1. a 6-atom Co cluster on bare β-Si3N4(0001), unreacted with the surface: GGA-PBEsol (remark: the same calculation in r2SCAN+rVV10 missed its lab check; an atom lies within the surface; the surface is metastable, as it has a lower form) energy of the heaped or upright form less the flat-lying form 0.85 eV
2. GaAs (gallium arsenide), antisite Ga on the As sublattice (Ga$_{As}$), charge +1, spin 3/2, about Td symmetry, nucleus: As with 4 Ga at 2.45 Å, 6.95 Å from the atom with the most spin, mean of 12 alike: PBEsol on HSE06 geometries (remark: the ground state is unsure; the isotropic part lacks core polarization; in a test radical the isotropic part was over 25% off the all-electron value) isotropic ⁷⁵As hyperfine coupling a 0.61 MHz, axial ⁷⁵As hyperfine coupling b (A∥ = a + 2b) 0.63 MHz
3. an antiparallel bilayer of SnS2 midway between AbC AcB and AbC BaC stacking, sites lettered from the bottom, anions in capitals: optB86b-vdW (remark: not checked against measurements; sensitive to the choice of valence shells) energy relative to AbC AcB stacking 18.84 meV per unit cell, interlayer spacing between the facing atomic planes 3.090 Å
4. reaction Ru(EtCp)2* + O* → Ru(cyclo[C(CH2CH2)CHCHCHCH])(EtCp)* + OH* on Ru(10-11): harmonic transition-state theory on optB88-vdW//rev-vdW-DF2 (remark: the same calculation in rev-vdW-DF2 missed its lab check on barriers) log10 of the forward rate constant in s⁻¹ (200 °C, per site at unit coverages) -3.8, log10 of the forward rate constant in s⁻¹ (300 °C, per site at unit coverages) -1.0, log10 of the forward rate constant in s⁻¹ (400 °C, per site at unit coverages) 0.9, log10 of the backward rate constant in s⁻¹ (300 °C, per site at unit coverages) -16.7
5. trimethylsilylated α-cristobalite SiO$_{2}$(101) (2.4 OSiMe3/nm², 2.4 OH/nm²), Cl atom (bonded to Zr; accepting an H bond from O; one of 4 alike) of intact adsorbed ZrCl4, θ = 0.61 nm⁻²: r2SCAN ΔSCF on r2SCAN+rVV10 geometries (remark: its lab check passed, but had no case like this; one of several forms of this termination) core-level Cl 2p3/2 binding energy (from the vacuum level of the adsorbate-free surface, calibrated to one measured line) 204.04 eV
6. Si(111) with one Cl on each top Si atom, etch step Cl2(g) → Cl (held as an anion, near the surface but with no covalent bond to it) + Cl (on its neighbour Si and the site's own Si), with the surface's Si-Si (the named bond) parted (the first reaction of Cl2 near the Si-Si back bond of (*Si)2SiCl2; once the site has reacted with 1 Cl2), 1.15 nm² supercell: HSE06-D3(BJ)//r2SCAN+rVV10 (remark: not checked against measurements; an adsorbed atom starts beneath the surface; includes the strain of a crowded layer) adsorption energy before reaction (negative if bound) -0.21 eV, reaction energy (from the separated reactants to the product) 0.11 eV
7. the reaction Al(CH3)ClI* → Al(CH3)I* + Cl* on Al/Sc-terminated Al3Sc(111): harmonic transition-state theory on rev-vdW-DF2 (remark: this method missed its lab check on barriers) log10 of the forward rate constant in s⁻¹ (200 °C) 9.2, log10 of the forward rate constant in s⁻¹ (300 °C) 9.8, log10 of the forward rate constant in s⁻¹ (400 °C) 10.2, log10 of the backward rate constant in s⁻¹ (300 °C, per site at unit coverages) 9.7, log10 of the reaction probability per collision from the gas (300 °C) 0.0
8. InGaZnO4 [P2/m], F on O's site next to interstitial F, with its cations ordered, in its lowest form at each charge: DD-r2SCAN (remark: not checked against measurements) relaxation volume (charge +1, Fermi level at the valence band top) 12.3 Å³, relaxation volume (charge +1, Fermi level at the conduction band bottom) 16.0 Å³
9. the reaction C2H5* → C2H4* + H* on Co/Si-terminated CoSi(100) precovered with 15.4 Si per nm², 1.17 nm² cell: rev-vdW-DF2 (remark: this method missed its lab check on clean surfaces' barriers; the surface itself rearranges; the layer rearranges into a higher form than its reference, and a lower one may exist) activation barrier from the adsorbed reactant 1.69 eV, reverse activation barrier from the separately adsorbed products 1.89 eV, energy of the transition state less that on the clean surface, both relative to the gas 0.64 eV
10. GaN (gallium nitride), defect pair of the H interstitial and the H interstitial (H$_{i}$–H$_{i}$), charge 0, C3v symmetry, local vibrational mode: the highest of 3, mainly a stretch of H-H: r²SCAN harmonic wavenumber 4430 cm-1, harmonic wavenumber (D in place of H at both of the defect's H) 3134 cm-1
11. gaseous bis(ethylcyclopentadienyl)magnesium (Mg(EtCp)2), C atom (bonded to H, 2 C and Mg; C-C 1.42 Å, C-Mg 2.31 Å; one of 4 alike), single molecule in vacuum: r2SCAN on r2SCAN+rVV10 geometries Bader charge of C (ground state) -0.23 e, Bader charge of C (with the core hole, counting its charge) -1.29 e
12. amorphous indium-gallium oxide (1:1 In:Ga), O atom (bonded to 2 In and 2 Ga at 1.90 to 2.45 Å), pristine, quenched model 2: LAK on r2SCAN geometries (remark: such values missed their lab check; a learned potential made the glass) quadrupole coupling C_Q of ¹⁷O -2.99 MHz
13. *CH$_{2}$NH$_{2}$ → *CH$_{2}$NH + *H over Mo(110): r2SCAN+rVV10//rev-vdW-DF2 (remark: not checked against measurements) reaction energy (each species adsorbed separately) -0.96 eV
14. OH-terminated amorphous Al$_{2}$O$_{3}$ (7.2 OH nm⁻²), reaction AlMe3 → AlMe2* + Me* (AlMe3 = trimethylaluminium) at a full inhibitor layer of (dimethylamino)trimethylsilane (bound by SiMe3(NMe2) + H* → SiC3H9* + C2H7N; 2.7 per nm²), 1.11 nm² surface unit cell, gas-phase pressure of 10 Pa: transition-state theory on rev-vdW-DF2//r2SCAN+rVV10 (remark: not checked against measurements; a higher saddle may lie on the way; no saddle was found; one patch of a glass that a learned potential made; the product can fall back, so it assumes a further step that takes 1 s; the products lie above the transition state; the slab has a lower form; with estimated vibrations) log10 of the net rate per site in s⁻¹, ignoring competing reactions (150 °C) -19.8, log10 of the net rate per site in s⁻¹, ignoring competing reactions (250 °C) -19.0, log10 of the net rate per site in s⁻¹, ignoring competing reactions (350 °C) -18.5
15. hexagonal lanthana, F at the O position (F$_{O}$), charge 0, spin 1/2, on the O site with 6 La at a mean 2.73 Å, about C3v symmetry, nucleus: F with 6 La at 2.79 to 2.84 Å and 6 O at 3.08 to 3.11 Å, part of the defect, 5.04 Å from the atom with the most spin: HSE (remark: this charge is never the stable one; the defect's images may have set the spin's place; in a test radical the isotropic part was over 25% off the all-electron value) principal ¹⁹F hyperfine value (smallest in size) -3.21 MHz, principal ¹⁹F hyperfine value (middle in size) -3.21 MHz, principal ¹⁹F hyperfine value (largest in size) 7.98 MHz, core-polarization part of the isotropic ¹⁹F hyperfine coupling -0.90 MHz
16. LaF$_{3}$(0001) surface, reaction La* + 3 F* + 2 iPrOH(g) → La vacancy + LaF(OiPr)2(g) + 2 HF(g) at a top La atom (originally bonded to 9 F), 1.33 nm² supercell: rev-vdW-DF2//r2SCAN+rVV10 (remark: r2SCAN+rVV10 missed its lab check on which materials etch) overall reaction energy per atom removed 6.53 eV